crystal	space group	system	method	remark	surface energy σ [J m⁻²]
cubic Ba2CaWO6	-	(110) facet, film 11.8 angstroms in thickness	PET-OMAD-S (machine-learned potential)	-	1.0
intermetallic BaAuGa2	#63	(001) facet, film 14.4 angstroms in thickness	HSE06	doubtful: it includes the strain energy of another functional's geometry	0.7
V5Al3	I-4m2	(100) surface, 7.4 Å film	PBEsol	-	2.4
intermetallic HfTiTaPd	#99	(110) facet, film 11.4 angstroms in thickness	PBEsol	-	2.2